Computed values

1. amorphous InGaZnO4 (cooled at 270 K/ps), O atom (bonded to 2 In, 1 Ga and 1 Zn at 1.90 to 2.25 Å), defect-free, quenched sample 8: DFT (r2SCAN) (remark: such values missed their lab check; a learned potential made the glass) C_Q(¹⁷O) 3.79 MHz, quadrupole asymmetry parameter η 0.63